First-principles data

* MoTe2, sheet, two layers, turned 180°, Te over Mo: r2SCAN+rVV10 (remark: doubtful: two programs disagree under rev-vdW-DF2) binding energy of the two layers 0.345 J/m²
* BiSbSe3, 2D form, 2L, θ = 0°, Se aligned over a deeper Se atom: vdW-DF-C09 binding energy of the two layers 0.422 J/m²
* AsSbSe2Te, 2D form, bilayer, 0° twist, Se atop Se: PBE+D3(BJ) binding energy of the two layers 0.244 J/m²
* ScBiSe2Te, sheet, two layers, parallel, Te over a deeper Se: PBE+D3(BJ) binding energy of the two layers 0.408 J/m²